DFT results

[HSE12s] 211 MAX phase Ta₂AlC, Cr on the Al site (Cr_Al), 1 in every 8 substituted: N(E) within ~0.4 eV of E_F = 0.291 states/eV per atom, spin polarisation of the electronic states near the Fermi level = 6.86 %, maximum site-projected spin moment = 4.028 Bohr magnetons